crystal  functional  remark  result
F-terminated diamond (100) covered by Ni3Si  r2SCAN with HSE06 band edges  this method failed its lab check  n-type SBH 1.33 eV; p-type SBH 3.97 eV
BL Ta2MoS6  r2SCAN+rVV10  this method failed a lab check: work of separation  work of separation 0.363 J/m²
trigonal SiO2 (10-10) deposited on MoN (11-20)  r2SCAN+rVV10  this method missed its lab check  electronic contribution to the film's out-of-plane dielectric constant 2.43
AlN (11-20) deposited on MoN (11-20)  r2SCAN+rVV10  an idealized interface; this method failed its lab check  clamped-ion interfacial 1/C 0.1 m²/F; interface contribution to EOT (frozen ions) 0.0 Å
Gd2Ti2O7 (100)/CaSO4 (010)  r2SCAN+rVV10 with HSE06 band edges  4f levels left out  ΔEv (Gd2Ti2O7 relative to CaSO4) 1.70 eV; ΔEc (Gd2Ti2O7 relative to CaSO4) -2.02 eV
SnNb2O6 (100) deposited on cubic C (110)  r2SCAN+rVV10  -  d_min (film–substrate) 2.23 Å
4H-SiC covered by a-La0.7B0.3O1.09N0.27  r2SCAN with hybrid band edges  a learned potential made the glass  hole injection barrier 0.976 eV
Fm-3m ScSb(100) on I4/mmm TaNi2(001)  r2SCAN+rVV10  -  work of separation 2.59 J/m²; d_min (film–substrate) 2.46 Å; contact potential difference Φ(ScSb) − Φ(TaNi2) -0.92 eV
Si/Si0.6875Ge0.25Sn0.0625 on Si(001)  HSE06 + SOC  -  ΔEc (Si0.6875Ge0.25Sn0.0625 relative to Si) 0.062 eV; ΔEv (Si relative to Si0.6875Ge0.25Sn0.0625) -0.488 eV; calculated energy gap of Si 1.123 eV; calculated energy gap of Si0.6875Ge0.25Sn0.0625 0.696 eV
RuO2 (101) deposited on Pr2O2Se (0001)  r2SCAN+rVV10  this method failed a lab check: work of separation  work of separation 1.73 J/m²
LaAl0.5In0.5O3/SrTiO3 on SrTiO3(001)  a dielectric-dependent hybrid + SOC  this method failed a lab check: barrier for electrons  ΔEc (SrTiO3 relative to LaAl0.5In0.5O3) -2.636 eV
crystalline Ti3AlC4 on amorphous ZrO2  r2SCAN  a learned potential made the glass; this method failed its lab check  WF_eff 3.790 eV
GdNbO4 (110) deposited on BiTaO4 (100)  r2SCAN+rVV10  -  work of separation 1.37 J/m²; d_min (film–substrate) 2.33 Å; interface dipole -0.98 eV
film of Pd (111) on BaWO4 (101) (scheelite type)  r2SCAN+rVV10  -  interfacial distance 2.32 Å
I-42d AgInSe2(110) on F-43m InP(110)  r2SCAN+rVV10  -  work of separation 1.26 J/m²; closest approach of atoms across the junction 2.39 Å; interface dipole 0.27 eV
P6422 TaSi2(0001) on R-3m MgB9N(0001)  r2SCAN+rVV10  this method failed a lab check: work of separation  work of separation 3.39 J/m²